1. InGaZnO4 with an amorphous structure, O atom (bonded to 2 Ga and 1 Zn at 1.82 to 2.00 Å), defect-free, melt-quenched sample 2: HSE06 on r2SCAN geometries (remark: such values missed their lab check; a learned potential made the glass) C_Q(¹⁷O) 4.41 MHz